Calculated properties

polar orthorhombic (Pca21) ZrO2 with Gd on 6.25% of the cation sites and compensating vacancies on 1.56% of the O sites (clamped to the polar phase's (111) plane at -2% biaxial strain, in its own lowest orientation, one quasi-random Zr30Gd2O63 cell) was studied in r²SCAN+rVV10 (remark: not checked against measurements; the best-oriented polar phase is strongly distorted), where its pseudocubic lattice parameter, shortest axis equals 5.086 angstrom, its intermediate axis length of the pseudocubic unit cell equals 5.133 angstrom and its maximum pseudocubic lattice parameter equals 5.192 angstrom.
The ligand transfer O* + CF4 → O-CF3* + F*, which hands F to a top Zn atom (originally bonded to 3 O) on unmodified (10-10) surface of B4-type (wurtzite) ZnO (surface unit cell of 1.34 nm²) was studied in transition-state theory on r²SCAN+rVV10 (remark: not checked against measurements), where its log10 of the rate of passing over the activation barrier in s⁻¹ per available site, gas reactant at 1 Torr, 150 °C equals -19.7, its log10 of the rate of passing over the activation barrier in s⁻¹ per available site, gas reactant at 1 Torr, 250 °C equals -15.5, its log10 of the rate of passing over the activation barrier in s⁻¹ per available site, gas reactant at 1 Torr, 350 °C equals -12.6, its log10 of the rate constant (s⁻¹) from the adsorbed state at 150 °C equals -13.3, its log10 of the rate constant (s⁻¹) from the adsorbed state at 250 °C equals -8.5 and its log10 of the rate constant (s⁻¹) from the adsorbed state at 350 °C equals -5.2.
the Al-terminated RuAl(100) slab with Br substituted at one Al site 2.8 Å below the surface was studied in r²SCAN+rVV10 on rescaled rev-vdW-DF2 geometries (remark: the same calculation in rev-vdW-DF2 missed its lab check on pure metals), where its E<sub>sub</sub> (Br from HBr(g) − ½H<sub>2</sub>(g), Al to Al(s)) equals 5.05 eV and its ΔE<sub>seg</sub> (this site minus the equivalent site at 5.8 Å depth) equals 0.29 eV.
Within optB88-vdW//rev-vdW-DF2, the surface reaction CH<sub>3</sub>NCH<sub>2</sub>_ads → CH<sub>3</sub>NCH_ads + H_ads on single-crystal Mo(110) (remark: the same calculation in rev-vdW-DF2 missed its lab check) is found to have an activation energy from the adsorbed reactant of 0.38 eV and a transition-state level on the energy profile, with the gas-phase reactant as zero of -2.21 eV.
A C atom (bonded to 3 H and N; one of 2 alike) of intact adsorbed SiMe3(NMe2) on amorphous Al<sub>2</sub>O<sub>3</sub> surface at a coverage of 7.2 F atoms per nm² (surface concentration Γ = 0.90 nm⁻²) was studied in r²SCAN+rVV10 (remark: one small patch, and a learned potential made the glass; the surface is metastable, as it has a lower form; a bond of the surface opens), where its interatomic distance between bonded C and H atoms equals 1.09 angstrom, its interatomic distance between bonded C and N atoms equals 1.51 angstrom and its perpendicular height above the outermost heavy atom of the adsorbate-free substrate equals 0.8 angstrom.
Within r2SCAN, Al on N's site in wurtzite AlN (P63mc) (charge +2, atom: Al with 2 N at 2.08 to 2.18 Å and 4 Al at 2.25 to 2.69 Å, part of the defect) (remark: leaves out electrons in basins with no nucleus) is found to have a QTAIM atomic charge of Al in the ground state of 0.38 e and a change in Al Bader charge relative to the perfect crystal of -2.02 e.
Within LAK on r²SCAN geometries, an In atom (bonded to 6 O at 2.05 to 2.32 Å) in reduced-density amorphous InGaZnO<sub>4</sub> (ρ = 5.53 g cm⁻³) (quenched sample no. 3, free of defects) (remark: such values missed their lab check, which had only other elements; a learned potential made the glass) is found to have a ¹¹⁵In quadrupole coupling C_Q (eQV_zz/h) of 223 MHz.
Within RPBE, diffusion of the W self-interstitial along the (112)[1-10] symmetric tilt grain boundary in C11b WSi2 (remark: not checked against measurements; a path might leave an antisite behind) is found to have a barrier height for diffusive migration along [1-10] of 2.06 eV.